{"formula": "LuSc2S4", "sg": "C2/m", "xc": "PET-OMat-S (machine-learned potential)", "formation energy per atom [eV atom⁻¹]": -1.99}
{"formula": "Cd4HgSTe4", "sg": "R3m", "xc": "HSE06", "cell volume per atom [Å³/atom]": 33.3}
{"formula": "BeZn3O4", "sg": "I-42m", "case": "under 7.5 GPa", "xc": "PBEsol", "theoretical Eg^dir [eV]": 1.679}
{"formula": "tin disulfide (SnS2)", "sg": "R-3m", "case": "+1.6% (0001) biaxial strain", "xc": "r²SCAN+D3(BJ)", "cell volume per atom [Å³/atom]": 23.5}
{"formula": "Mg2SiGePSb3", "sg": "P1", "xc": "PBEsol", "polycrystalline P-wave velocity [km s⁻¹]": 4.344, "polycrystalline shear wave velocity [km s⁻¹]": 2.236, "Debye temperature from elastic constants [K]": 246.0}
{"formula": "MoIr2Zn", "sg": "Cmmm", "xc": "r²SCAN", "cell volume per atom [Å³/atom]": 14.2}
{"formula": "ordered Cd0.25Zn0.75O", "sg": "R3m", "case": "under 3 GPa", "xc": "mBEEF", "cell volume per atom [Å³/atom]": 12.9}
{"formula": "Ag2In2SSe3", "sg": "C2", "xc": "HSE06", "formation energy per atom [eV atom⁻¹]": -0.55}
{"formula": "InAlPAs", "sg": "Pmm2", "case": "+1% (001) biaxial strain", "xc": "rVV10", "cell volume per atom [Å³/atom]": 25.4}
{"formula": "Zn4Se2STe", "sg": "Pm", "xc": "r²SCAN+D4", "conduction-band effective mass [m0]": 0.15}
{"formula": "yttrium dialuminide (YAl2)", "sg": "P6/mmm", "case": "-1% (0001) biaxial strain", "xc": "r²SCAN", "out-of-plane strain ε⊥ for the (0001) orientation [%]": 1.062}
{"formula": "aluminum selenide (Al2Se3)", "sg": "Imm2", "xc": "PET-OMAD-S (machine-learned potential)", "remark": "without LO-TO splitting", "maximum zone-center phonon frequency (no LO-TO splitting) [cm^-1]": 410}
{"formula": "BaAuIn3", "sg": "I4mm", "case": "-1% (110) biaxial strain", "xc": "PBEsol", "lowest Γ-point phonon frequency excluding acoustic modes (imaginary reported as negative) [cm^-1]": 43.57}
{"formula": "NaLaAuSb", "sg": "F-43m", "case": "same cell size and shape as NaLaAuBi", "xc": "r²SCAN", "average distance from each atom to its closest neighbor [Å]": 3.302, "average Sb-site bond length (8 nearest neighbors) [Å]": 3.302}
{"formula": "LiY2AuO2Te2", "sg": "P-4m2", "case": "+1.6% uniaxial strain along [100]", "xc": "HISS", "remark": "without LO-TO splitting", "maximum zone-center phonon frequency (no LO-TO splitting) [cm^-1]": 484}
{"formula": "HfPd2P2", "sg": "P-3m1", "xc": "r²SCAN", "mass per unit volume [g/cc]": 9.205, "average distance from each atom to its closest neighbor [Å]": 2.435, "lattice parameter a [Å]": 3.900, "lattice parameter c [Å]": 6.207, "average Hf-site bond length (6 nearest neighbors) [Å]": 2.689}
{"formula": "Cd4Bi2O", "sg": "I4/mmm", "xc": "r²SCAN", "formation energy per atom [eV atom⁻¹]": -0.20}
{"formula": "Ag3NbS2TeSe", "sg": "Cm", "case": "-1% (001) biaxial strain", "xc": "vdW-DF3-opt1", "cell volume per atom [Å³/atom]": 27.2}
{"formula": "CdHg2In3Sb3Se3", "sg": "Cm", "case": "on the lattice of CdHg2In3Sb3S3", "xc": "r²SCAN", "remark": "without LO-TO splitting", "maximum zone-center phonon frequency (no LO-TO splitting) [cm^-1]": 212}
{"formula": "CrAu3", "sg": "Pm-3m", "xc": "HSE03", "remark": "not the ground state", "density of states N(E) averaged over approximately EF ± 0.4 eV [states/eV per atom]": 0.338, "maximum site-projected spin moment [Bohr magnetons]": 4.231}
{"formula": "NdInOSe2", "sg": "P4/nmm", "case": "under 1.5 GPa", "xc": "HSE06", "net magnetic moment μ [μB/atom]": 0.60}
{"formula": "ordered Zr2Si0.25Ge0.75", "sg": "P422", "xc": "r²SCAN", "formation energy per atom [eV atom⁻¹]": -0.82}
{"formula": "ScAgSSe", "sg": "R-3m", "xc": "MACE-MPA-0 (machine-learned potential)", "cell volume per atom [Å³/atom]": 21.5}
{"formula": "CaFeOS", "sg": "P21", "case": "-2.4% biaxial strain in the (100) plane", "xc": "r²SCAN", "net magnetic moment μ [μB/atom]": 0.00}